- (100) CaN2 surface (I4/mmm), film thickness 10.6 Å: DFT (PBE) workfunction 2.6 eV
- (111) L12 Pt3Fe surface (Pm-3m), film thickness 8.9 Å: DFT (PBEsol) (remark: not the ground state) workfunction 5.4 eV
- (100) TaVN2 surface (Imm2), film thickness 5.7 Å: DFT (PBEsol) workfunction 4.3 eV
- TaWN2 (Imm2), (100) surface, 4.3 Å film: optB88-vdW workfunction 4.4 eV
- Fe2SSe (P4mm), sheet, 1 layer: DFT (LDA) (remark: doubtful) workfunction 4.6 eV
- GaBP2 (P-4m2), (100) surface, 12.3 Å film: DFT (PBE) workfunction 4.8 eV
- (11-20) BiSb3 surface (R3m), film thickness 4.4 Å: DFT (PBEsol) workfunction 4.4 eV
- (110) rock-salt HfC surface (Fm-3m), film thickness 9.9 Å: DFT (r2SCAN) workfunction 3.4 eV; vs measured: HfC (Fm-3m): work function = 3.47 eV (298 K)
- (111) L12 Ag3Au surface, film thickness 9.6 Å: DFT (PBE) workfunction 4.6 eV
- Sn2S2SeTe (Cm), sheet, 2 layers: rVV10 (remark: doubtful) workfunction 5.8 eV
- (100) AgInCuSn surface (Pmn21), film thickness 4.1 Å: PBEsol+D3(BJ) workfunction 4.3 eV
- (11-20) NiCuAl surface (P3m1), film thickness 5.3 Å: DFT (r2SCAN) workfunction 4.3 eV
- (010) CrTaO4 surface (Cmmm), film thickness 13.1 Å: DFT (PBE) workfunction 5.2 eV
- (11-20) GaAl2N3 surface (P-3m1), film thickness 4.4 Å: DFT (PBEsol) workfunction 4.5 eV
- HfZrS2Te2, sheet: AM05 workfunction 5.0 eV
- SbTaSe4 (Cm), nanosheet, 1-layer-thick film: DFT (r2SCAN) workfunction 5.5 eV